The (010) surface of GaO (Immm) (9.9 Å film) was studied in PBEsol+D3, where its computed Eg (direct) equals 1.936 eV.
Within HSE06, a (1 0 0)-oriented surface of Pd₇LaAs₂ (#139) (slab thickness = 4.1 Å) (remark: doubtful) is found to have a density of states within about 0.2 eV of the Fermi energy of 0.448 states/eV per atom.
A Se-on-S substitution (site 4 of 4) in Sc₅S₇ (#12) (1 in every 21 substituted) was studied in r2SCAN, where its density of states within about 0.4 eV of the Fermi energy equals 0.244 states/eV per atom.
Within HSE06, a Mo-on-Ta substitution in AlTa₄Si (#97) (1 in every 16 substituted) is found to have a substitution energy of 0.57 eV.